| Formula | Space group | System | Theory | Result |
|---|---|---|---|---|
| WPtAg | P4/nmm | under biaxial strain of +2.4% in the (001) plane | BLYP | average volume per atom 17.7 A^3/atom |
| Li4CuNBrCl | Imm2 | - | evGW@r2SCAN | calculated lowest direct band-gap energy E_dir 2.742 eV |